Calculated properties

compound  symmetry  method  enthalpy of mixing ΔH_mix from the P21/c end members TiS2 and ZrS2 [meV per atom]
ordered Zr0.5Ti0.5S2  P-1  LDA  15.13